PBEsol0 predicts that YSc3Pt4Sb4 (space group P-43m) (remark: doubtful: it includes the strain energy of another functional's geometry) has an excess enthalpy over a mechanical mixture of F-43m YPtSb and F-43m ScPtSb of 10.35 meV per atom. r2SCAN predicts that Cd2Mg3ZnO6 (space group P1) has an E_form of -2.07 eV per atom. PBEsol gives V2MoSi (space group P4_2/mmc) a lowest optical phonon frequency at Γ (imaginary shown as negative) of 192.3 cm^-1, a basal-plane ρ_e-ph at 300 K of 66.44 μΩ·cm, a phonon-induced electrical resistivity in the c direction at 300 K of 61.93 μΩ·cm, a dimensionless electron–phonon coupling λ_el-ph of 0.414 and an electronic mean free path at T = 300 K of 4.020 nm. r2SCAN predicts that Pb3Ge5 (space group Amm2) (+2.25% biaxial strain in the (010) plane, other dimensions held) has an average nearest-neighbour interatomic distance of 2.637 Å, a shortest bond length from Pb to its first coordination sphere of 2.730 Å and a d_max from Pb to its first coordination shell of 2.940 Å. optB88-vdW gives stannite Cu2CdSiTe4 (biaxial ε_∥ = +1%, (001) plane) a calculated band gap of 0.30 eV. PBEsol predicts that Ca2Y4SO7 (space group R3m) has a m_e* of 0.72 m_0. PBEsol predicts that HgInGaTe4 (space group I-4) has a m_e* of 0.07 m_0. r2SCAN gives HgZn2SSe2 (space group Imm2) an average volume per atom of 23.7 Å³ per atom.